Simulation summary

Calculations on a cubic BP(110)/tetragonal PtS(101) heterostructure with r2SCAN+rVV10 with HSE06 band edges yield a valence offset (film less substrate) of -0.188 eV and a conduction offset (film less substrate) of 0.196 eV. With r2SCAN+rVV10, we obtain for rock-salt LiF(100)/zinc-blende ZnTe(100) a work of separation of 0.276 J/m², a shortest distance across of 2.24 Å and an interface dipole of -1.39 eV. Calculations on a tetragonal LaOF(100)/triclinic HfZrO₄(101) [baddeleyite (-101)] heterostructure with r2SCAN+rVV10 with HSE06 band edges yield a valence offset (film less substrate) of -0.183 eV and a conduction offset (film less substrate) of 0.842 eV. With r2SCAN+rVV10, we obtain for monolayer WSe2 on AuIn2(111) a unrelaxed work of separation of 0.394 J/m², a spacing of 3.00 Å, a work function of the contact of 4.21 eV and a change of vacuum level on adding the sheet of 0.0557 eV.